Computed values

HSE predicts that the (010) face of Ca2MgWO6 (calcium magnesium tungstate) (P21/c) (5.6 Å thick) has an electron affinity of 1.53 eV.
r²SCAN+D3(BJ)-ATM predicts that the (0001) surface of RbMo3Se3 (P63/m) (8.9 Å film) has an electron affinity of 4.15 eV.
r²SCAN+SOC predicts that the (11-20) face of HgCaBr2 (R-3m) (10.4 Å thick) has an electron affinity of 2.39 eV.
HSE predicts that the P(O) defect (site 1 of 3) in a sheet of SnI2O6F2 (1/18 substitution) (remark: doubtful) has an electron affinity of 4.48 eV.